[r2SCAN on PBEsol geometries] Co in P63/mmc, randomly placed P atoms on Co sites, 3.1 per 100 lattice sites, begun with parallel moments (remark: this functional tends to overestimate metals' moments): average local moment magnitude = 1.69 μB, largest local magnetic moment magnitude = 1.80 μB